DFT results

amorphous InGaZnO4 (a-InGaZnO4), In atom (bonded to 6 O; 3.71 Å from the defect) at an O vacancy holding one H (charge +1; as H on metal; the missing O was bonded to 3 In and 1 Ga; nearest metals Ga at 1.9 Å, In at 2.2 Å, In at 2.4 Å, In at 2.6 Å and Ga at 3.6 Å) by HSE06 on r²SCAN geometries (remark: such values missed their lab check, which had only other elements; a learned potential made the glass) -> ¹¹⁵In C_Q 175 MHz
In-Ga-Zn oxide (amorphous, 1:1:2 metal atomic ratio), In atom (bonded to 5 O; to 6 O without the defect; 3.96 Å from the defect) at interstitial H (charge +1; as a hydroxyl; nearest metals Zn at 2.3 Å, In at 2.6 Å, In at 2.8 Å, Ga at 2.8 Å and Zn at 3.3 Å) by LAK on r²SCAN geometries (remark: such values missed their lab check, which had only other elements; a learned potential made the glass) -> ¹¹⁵In C_Q -292 MHz
indium gallium oxide (amorphous, 3 In per 1 Ga), In atom (bonded to 4 O; to 5 O without the defect; 2.52 Å from the defect) at an O vacancy (charge +2; the missing O was bonded to 4 In; nearest metals In at 2.4 Å, In at 2.5 Å, In at 2.6 Å, In at 3.1 Å and In at 3.2 Å) by HSE06 on r²SCAN geometries (remark: such values missed their lab check, which had only other elements; a learned potential made the glass; includes a lasting rearrangement of the glass) -> ¹¹⁵In C_Q -188 MHz
In-Ga-Zn oxide (amorphous, 5:1:6 metal atomic ratio), In atom (neighbours O at 2.12, 2.14, 2.16, 2.16 and 2.22 Å; nearest metal Zn at 3.05 Å; 2.89 Å from the defect) at interstitial H (charge +1; as a hydroxyl; nearest metals Zn at 2.6 Å, Ga at 2.7 Å, Zn at 2.8 Å, Zn at 2.8 Å and In at 2.9 Å) by HSE06 on r²SCAN geometries (remark: such values missed their lab check, which had only other elements; a learned potential made the glass) -> ¹¹⁵In C_Q 258 MHz, EFG asymmetry parameter η 0.72
amorphous In-Ga-Zn oxide (In:Ga:Zn = 10:1:1), In atom (bonded to 6 O at 2.08 to 2.30 Å), defect-free, quenched sample 2 by HSE06 on r²SCAN geometries (remark: such values missed their lab check, which had only other elements; a learned potential made the glass) -> ¹¹⁵In C_Q -232 MHz
amorphous In-Ga-Zn oxide (In:Ga:Zn = 2:1:3), In atom (bonded to 5 O; to 6 O without the defect; 2.19 Å from the defect) at an O vacancy (charge +2; the missing O was bonded to 2 In and 1 Zn; nearest metals Zn at 2.1 Å, In at 2.2 Å, In at 2.3 Å, In at 3.3 Å and Zn at 3.5 Å) by r²SCAN (remark: such values missed their lab check, which had only other elements; a learned potential made the glass; the sign means little, as η is near 1) -> ¹¹⁵In C_Q -194 MHz, EFG asymmetry parameter η 0.93
amorphous In2O3 (a-In2O3), In atom (bonded to 4 O; to 5 O without the defect; 2.53 Å from the defect) at an O vacancy (charge +2; the missing O was bonded to 4 In; nearest metals In at 2.5 Å, In at 2.6 Å, In at 2.6 Å, In at 2.8 Å and In at 3.3 Å) by HSE06 on r²SCAN geometries (remark: such values missed their lab check, which had only other elements; a learned potential made the glass; the sign means little, as η is near 1) -> ¹¹⁵In C_Q 253 MHz
In-Ga-Zn oxide (amorphous, 3:1:2 metal atomic ratio), In atom (bonded to 6 O; 3.81 Å from the defect) at interstitial H (charge -1; as a hydroxyl; nearest metals In at 2.6 Å, In at 2.6 Å, Ga at 2.7 Å, Zn at 2.8 Å and In at 3.1 Å) by HSE06 on r²SCAN geometries (remark: such values missed their lab check, which had only other elements; a learned potential made the glass; it may ionize in a larger cell; metals trap two of the electrons, and in HSE06 such forms are almost never as stable as charge +1) -> ¹¹⁵In C_Q 284 MHz
indium gallium oxide (amorphous, 2 In per 1 Ga), In atom (bonded to 6 O; 3.98 Å from the defect) at an O vacancy holding one H (charge +1; as H on metal; the missing O was bonded to 1 In and 2 Ga; nearest metals Ga at 2.1 Å, Ga at 2.5 Å, In at 3.1 Å, Ga at 3.2 Å and Ga at 3.6 Å) by r²SCAN (remark: such values missed their lab check, which had only other elements; a learned potential made the glass) -> ¹¹⁵In C_Q 124 MHz, EFG asymmetry parameter η 0.54
In-Ga-Zn oxide (amorphous, 2:1:1 metal atomic ratio), In atom (with a share of the trapped electrons; neighbours O at 2.15 and 2.55 Å; H at 2.34 Å; nearest metal Zn at 2.95 Å; 2.34 Å from the defect) at an O vacancy holding one H (charge -1; as H on metal; the missing O was bonded to 1 In, 1 Ga and 1 Zn; nearest metals In at 2.2 Å, In at 2.6 Å, Ga at 3.3 Å, Zn at 3.6 Å and Ga at 3.8 Å) by LAK on r²SCAN geometries (remark: such values missed their lab check, which had only other elements; a learned potential made the glass; it may ionize in a larger cell; metals trap two of the electrons, and in HSE06 such forms are almost never as stable as charge +1; includes a lasting rearrangement of the glass) -> ¹¹⁵In C_Q -377 MHz, EFG asymmetry parameter η 0.07
In-Ga-Zn oxide (amorphous, 4:2:3 metal atomic ratio), In atom (bonded to 5 O at 2.08 to 2.21 Å), melt-quench model no. 2, without defects by r²SCAN (remark: such values missed their lab check, which had only other elements; a learned potential made the glass) -> ¹¹⁵In C_Q 296 MHz, EFG asymmetry parameter η 0.10